With rev-vdW-DF2, we obtain for the reaction Ru(cyclo[CH2CHCHCHCHCH])(C6H6)* → Ru(C6H6)* + cyclo[CH2CHCHCHCHCH]* on Ru(10-15) (remark: this method missed its lab check) an E_a from the adsorbed reactant of 0.49 eV. With rev-vdW-DF2, we obtain for the dissociation of adsorbed CCHO into adsorbed CCO and H on Mo(321) (remark: this method missed its lab check) an E_a from the adsorbed reactant of 0.84 eV.